Calculated properties

| Formula | Symmetry | System | Method | Quadrupole coupling eQVzz/h of ⁶⁹Ga [MHz] | Field-gradient asymmetry η | Net spin on the atom (in its Voronoi cell) [electrons] | Net p spin on the atom (in its PAW sphere) [electrons] | Net d spin on the atom (in its PAW sphere) [electrons] |
|---|---|---|---|---|---|---|---|---|
| wurtzite GaN | P63mc | As on N's site next to Li on Ga's site, charge -1, spin 1/2, about C3v symmetry, nucleus: Ga with 4 N at 1.90 to 1.97 Å and 1 Li at 2.64 Å, 4.64 Å from the atom with the most spin, mean of 3 alike | HSE | -11.0 | 0.35 | 0.005 | 0.003 | 0.002 |